Simulation summary

* low-density amorphous InGaZnO4 (5.24 g/cm³), Zn atom (bonded to 4 O; 3.35 Å from the defect) at interstitial H (charge -1; as a hydroxyl; nearest metals Zn at 2.4 Å, Ga at 2.6 Å, In at 2.6 Å, In at 2.7 Å and Ga at 2.9 Å): r²SCAN (remark: such values missed their lab check; a learned potential made the glass; metals trap two of the electrons, and in HSE06 such forms are almost never as stable as charge +1) ⁶⁷Zn quadrupole coupling C_Q (eQV_zz/h) 51.1 MHz, asymmetry ηQ of the quadrupole coupling tensor 0.03